SCAN gives SnSc3 [Pm-3m] a density of states within about 0.2 eV of the Fermi energy of 2.020 states/eV per atom and a ⟨vF⟩ of 1.882 10⁵ m/s.
PBEsol+DMFT predicts that Cu2Ni2IrCo [C2/m] has a calculated bandgap of 0.0 eV.